Co₂NiSn₂ in Pmma / r²SCAN / total magnetic moment per atom: 0.2 μB/atom
Cu₄MgY in F4̄3m / PBEsol / formation energy per atom: -0.2 eV per atom
Ag₂HgSe₃SnTe in Cm / PBEsol+D3 (remark: doubtful: it includes the strain energy of another functional's geometry) / formation energy per atom: -0.1 eV per atom
Ti2TaCo in Ama2, on the lattice of Ti2TaIr / r²SCAN / ⟨d_NN⟩: 2.581 Å / ⟨d_NN⟩ (Co site, 12-fold coordination): 2.821 Å
SbSeBr in P63mc / MACE-MPA-0+D3(BJ) (machine-learned potential) / bulk modulus K: 20 GPa
Zr4Ti3Al5V4 in I4mm / PET-OMat-S (machine-learned potential) / V/N: 17 Å³ per atom
S₄Te₂Zr₃ in C2/m / r²SCAN (remark: doubtful: it includes the strain energy of another functional's geometry) / formation energy per atom: -1.5 eV per atom
C₁₅H₁₀O₂ in P1̄, at 0.5 GPa / PET-OMat-S+D3(BJ) (machine-learned potential) / frequency of the lowest Γ-point optical mode (negative values denote imaginary frequencies): 46.60 cm⁻¹
Br₆Ca₂KTl in R3, on the lattice of KTlPb2Br6 / SCAN / hole effective mass (harmonic mean over directions): 3.426 m_0
Sc3AlN4 in P2/m, -0.75% biaxial strain in the (100) plane / r²SCAN / cell length a: 5.437 Å / b-axis length: 3.093 Å / c: 10.26 Å / mass density: 4.255 g/cc / ⟨d_NN⟩: 2.158 Å / minimum first-shell distance around N: 2.095 Å
As5P, sheet, +3% biaxial strain in its plane / r²SCAN (remark: doubtful: it relaxed to a cell whose proportions differ from the given one's by over 8%) / valence band maximum below the vacuum level: 5.0 eV
Bi₂Cu₃K₂Rb in R3̄m / r²SCAN / hole effective mass (harmonic mean over directions): 0.568 m_0 / G_H: 10.82 GPa / Hill Young's modulus E_H: 27.53 GPa / c11: 33.33 GPa / c12: 12.95 GPa
rhombohedral La₂MnNiO₆ in R3̄ / PBEsol+DMFT / largest lasting magnetic moment of any d shell in the paramagnetic regime: 2.963 Bohr magnetons / largest unscreened (instantaneous) d-shell local moment: 3.149 Bohr magnetons
CuSe₂Sr in Cmcm, +1.2% biaxial strain in the (001) plane / r²SCAN / V/N: 27 Å³ per atom
Ta₄V in I4/m / PET-OMat-S (machine-learned potential) / c44: 29.99 GPa / Poisson's ratio ν_H in the Hill approximation: 0.415 / longitudinal wave velocity of the polycrystalline aggregate: 3.922 km/s / transverse acoustic velocity v_T in polycrystalline form: 1.492 km/s / Θ_D (elastic): 194.5 K
BaGaPd in P2₁/c / rev-vdW-DF2 / electronic density of states near the Fermi level (within about 0.4 eV): 0.634 states/eV per atom
Pd4CoNiIn6 in I4/mmm / r²SCAN / V/N: 17 Å³ per atom
AgAuH₆Rb₂ in I4/mmm / PBEsol / formation energy per atom: -0.2 eV per atom
Co₂GeMg in P4/mmm / PBEsol / electronic density of states near the Fermi level (within about 0.2 eV): 0.505 states/eV per atom / mean Fermi speed: 2.232 10⁵ m/s / spin polarization around the Fermi energy: -0.33 % / G_H: 80.80 GPa / Hill Young's modulus E_H: 207.8 GPa / c11: 287.3 GPa
Cu2Bi in P63/mmc / MS-PBEl / electronic density of states near the Fermi level (within about 0.2 eV): 0.370 states/eV per atom
calcium metagermanate wollastonite, +0.8% biaxial strain in the (001) plane / PBEsol / conduction-band effective mass: 0.44 m_0
As₅BiSe₆Te₃ in P3m1 / rev-vdW-DF2 / formation energy per atom: -0.1 eV per atom
CaGeO₇SiZr in P1, -1.6% biaxial strain in the (001) plane / rigid-ion Morse (force field) / V/N: 13 Å³ per atom
LuNi₅ in P6/mmm, +2% uniaxial strain along [0001] / PBEsol+DMFT / largest lasting magnetic moment of any d shell in the paramagnetic regime: 0.181 Bohr magnetons / largest unscreened (instantaneous) d-shell local moment: 1.033 Bohr magnetons / mass enhancement m*/m: 1.784